First-principles data

| crystal | symmetry | case | functional | result |
|---|---|---|---|---|
| Ga<sub>2</sub>S<sub>2</sub>Te | I4<sub>1</sub>md | +1.2% equibiaxial strain in (001) | DFT (PBEsol) | out-of-plane strain ε<sub>⊥</sub> for the (001) orientation -0.604 % |
| ScSn<sub>2</sub>TaO<sub>6</sub> | Pmm2 | - | DFT (PBEsol) | electron effective mass m* 0.33 m0 |
| PbHgSeTe | R3m | - | vdW-DF | volume per atom 33 Å³/atom |
| Al<sub>3</sub>V<sub>3</sub>N<sub>8</sub> | P-6 | - | MACE-MPA-0 (machine-learned potential) | volume per atom 13 Å³/atom |